DFT results

We ran PBEsol on NaAuS₂ in C2/m and found that its average nearest-neighbor distance at the 2-coordinate S site is 2.355 Å.
We ran rVV10 on C₂₅H₂₃NS in C2 and found that its average nearest-neighbor distance at the 2-coordinate S site is 1.851 Å.